DFT results

## clean (110) surface of molybdenum, reaction CF3COOH → C2OF3* + O* + H* (in which further bonds part too), in-plane cell area 1.12 nm²
r2SCAN+rVV10 results
remark: not checked against measurements; other bonds change too
reaction energy before product desorption, relative to the separated reactants, with the surface annealed: -5.13 eV

## the reaction CH2CO* → CH2C* + O* on Rh(111)
optB88-vdW//rev-vdW-DF2 results
remark: not checked against measurements
Δ_rE for separately adsorbed species: -0.26 eV

## clean (0001) surface of ruthenium, reaction CoCp(CO)2 → C7H4CoO2* + H* (by C-H scission; CoCp(CO)2 = dicarbonyl(cyclopentadienyl)cobalt) at a full inhibitor layer of (dimethylamino)trimethylsilane (bound by SiMe3(NMe2) → SiC5H14N* + ½ H2; 1.9 per nm²), in-plane cell area 1.57 nm²
optB88-vdW//r2SCAN+rVV10 results
remark: not checked against measurements; the inhibitors move aside, over an unknown barrier
reaction energy from the separated reactants to the adsorbed products: -1.49 eV

## clean (110) surface of tungsten, reaction Hf(NO3)4 → HfN4O12* (with its ring open) at a full inhibitor layer of (dimethylamino)trimethylsilane (bound by SiMe3(NMe2) → SiC5H14N* + ½ H2; 2.0 per nm²), less one molecule per cell,, in-plane cell area 1.48 nm²
rev-vdW-DF2//r2SCAN+rVV10 results
remark: not checked against measurements; other bonds change too
reaction energy from the separated reactants to the adsorbed products: -19.23 eV

## reaction SiH4* → SiH3* + H* on Si-terminated tetragonal MoSi2(112) precovered with 4.0 N(CH3)2 per nm², slab cell with a surface area of 1.24 nm²
r2SCAN+rVV10//rev-vdW-DF2 results
remark: not checked against measurements; an adsorbed state may be short-lived
Δ_rE for separately adsorbed species: -0.49 eV

## model SiOCH: methylated a-SiO2, 2.8 Si-CH3 nm⁻², 1.4 OH nm⁻², reaction EtSH → SEt* + H* (by S-H scission, opening one of the surface's Si-O bonds; EtSH = ethanethiol), in-plane cell area 1.45 nm²
HSE06-D3(BJ)//r2SCAN+rVV10 results
remark: not checked against measurements; one patch of a glass that a learned potential made; the slab may have a lower form
reaction energy from the separated reactants to the adsorbed products: -0.45 eV

## splitting of adsorbed SiHN(C(CH3)(NCH3))(CH3) into surface-bound SiH and N,N'-dimethylacetamidinate fragments on the (111) face of iridium, Me-amd: N,N'-dimethylacetamidinate
optB88-vdW//rev-vdW-DF2 results
remark: not checked against measurements
Δ_rE for separately adsorbed species: -0.28 eV

## amorphous Al2O3 surface with an OH density of 7.2 nm⁻², reaction SiMe3Cl → SiMe3* + Cl* (SiMe3Cl = chlorotrimethylsilane), in-plane cell area 1.11 nm²
r2SCAN+rVV10 results
remark: not checked against measurements; one patch of a glass that a learned potential made; the slab has a lower form
reaction energy from the separated reactants to the adsorbed products: -0.51 eV

## fluorinated m-ZrO2(-111) with 18.0 F/nm², ligand transfer F* + HCl → Cl* + HF, which hands Cl to a top Zr atom (originally bonded to 5 F and 3 O), 1.33 nm² slab cell
rev-vdW-DF2//r2SCAN+rVV10 results
remark: not checked against measurements; the ligand ends on another atom; the starting site has a lower form; the surface is metastable, as it has a lower form
overall reaction energy, separated reactants to separated products: 0.39 eV

## reaction Sc(cyclo[C(CH2)CHCHCHCH])(MeCp)* → Sc(MeCp)* + cyclo[C(CH2)CHCHCHCH]* on Al/Sc-terminated Al3Sc(111)
optB88-vdW//rev-vdW-DF2 results
remark: this method puts whole depositions too far uphill
Δ_rE for separately adsorbed species: -0.05 eV

## reaction Mo(N(CH3)2)4(NH)* → Mo(N(CH3)2)3(NH)* + N(CH3)2* on Mo/N-terminated β-Mo2N(001)
RPBE//rev-vdW-DF2 results
remark: this method puts whole depositions too far uphill
Δ_rE for separately adsorbed species: -1.31 eV

## Si(001) 2×1 surface with the first layer replaced by Ge, without co-adsorbates, reaction SiH2Cl* → SiHCl* + H* (decomposition of an adsorbed fragment; the group's H moves to a surface Ge atom that is three or more bonds from its site, and its Si atom bonds to a surface Ge atom that is three or more bonds from its site) at the two atoms of one dimer (Ge-SiH2Cl and Ge-Cl), in-plane supercell area 2.36 nm²
RPBE//r2SCAN+rVV10 results
remark: not checked against measurements
reaction energy for forming the product at the most favourable site found: -0.02 eV